[DFT-r2SCAN] intermetallic Ti3Ru2Ir [I4/mmm], (001) plane strained biaxially by +2.4%, remaining dimensions unchanged: calculated band gap = 0.00 eV
[DFT-HSE06] intermetallic ScHfCoNi [F-43m], +1.12% [001]/[110] shear strain: calculated band gap = 0.00 eV
[DFT-HSE06] Au2Cu3NiGa2 [Amm2]: calculated band gap = 0.00 eV
[DFT-HSE06] Cd7BeSeTe7 [R3m]: calculated band gap = 1.22 eV
[r2SCAN+D3(BJ)] CaSrP2Te3Se3 [P1]: calculated band gap = 2.04 eV
[r2SCAN+rVV10] C8H18N4O6 [P21/c]: calculated band gap = 3.92 eV
[DFT-HSE06] HgZn7S7Se [P3m1]: calculated band gap = 1.20 eV
[B3PW91] rhombohedral As, +1.2% equibiaxial strain in (0001): calculated band gap = 0.00 eV [measured: unstrained As (grey amorphous): band gap = 1.2 eV (300 K)]